* Al2SnTe in I-42d: r2SCAN+rVV10 lattice thermal conductivity along a at 300 K by the Boltzmann equation in r2SCAN 19.24 W/(m K), lattice thermal conductivity along b at 300 K by the Boltzmann equation in r2SCAN 19.24 W/(m K), lattice thermal conductivity along c at 300 K by the Boltzmann equation in r2SCAN 16.60 W/(m K), free path beyond which half of the heat is carried at 300 K by the Boltzmann equation in r2SCAN 254.0 nm, mean lattice thermal conductivity with one isotope of each element at 300 K by the Boltzmann equation in r2SCAN 19.47 W/(m K), share of the heat-carrying phonons' scattering that is by four-phonon collisions at 300 K by the Boltzmann equation in r2SCAN 14.3 %
* AlMo3Nb3Sn in R3: r2SCAN+rVV10 shear modulus 97 GPa, Young's modulus 251 GPa
* O9SnV3 in P-1: r2SCAN+U volume 13.9 Å³/atom
* Cu3Li2 in P-1: GGA-PBEsol bulk modulus 75 GPa
* ClErS in Pmmn: HSE06+D3 (remark: 4f levels left out) calculated band gap 3.79 eV
* PtAg3 in Pmmm: r²SCAN volume 16.6 Å³/atom
* Cu3Ga3Se8Si in P-4: HSE06 net magnetic moment 0.00 μB/atom
* tricobalt boride in Pnma: r2SCAN+DMFT at 600 K with a fixed double counting, paramagnetic, with an assumed rate for phonons resistivity at 600 K by DMFT 75 μΩ cm
* Co2In5Zr4 in P2/m: r2SCAN+rVV10, for the best-conducting or the mean polarisation (remark: above a zero of ε1 at 0.93 eV that is too damped to count) energy of the lowest plasmon for the best-conducting or the mean polarisation 14.28 eV
* erbium gallium garnet (Er3Ga5O12): HSE06+D3 (remark: 4f levels left out) calculated band gap 5.47 eV
* Na2Pb3Tl4 in C2/m: r²SCAN volume 29.0 Å³/atom
* imiterite Ag2HgS2: r2SCAN+rVV10 lattice thermal conductivity along a at 300 K by the Boltzmann equation in r2SCAN 0.46 W/(m K), lattice thermal conductivity along b at 300 K by the Boltzmann equation in r2SCAN 0.55 W/(m K), lattice thermal conductivity along c at 300 K by the Boltzmann equation in r2SCAN 0.48 W/(m K), free path beyond which half of the heat is carried at 300 K by the Boltzmann equation in r2SCAN 1.5 nm, mean lattice thermal conductivity with one isotope of each element at 300 K by the Boltzmann equation in r2SCAN 0.51 W/(m K), share of the heat-carrying phonons' scattering that is by four-phonon collisions at 300 K by the Boltzmann equation in r2SCAN 35.0 %
* O15Sr5Ta4 in P-3m1: r2SCANh volume 13.3 Å³/atom
* Sc6AsS3 in P21/m, (10-2) surface: r²SCAN work function 3.66 eV
* BCo6Ta2 in Fm-3m: r²SCAN formation energy -0.16 eV/atom
* Co4Ti3Zn in R-3m: r2SCAN, from the Fermi surface mean plasma frequency 3.27 eV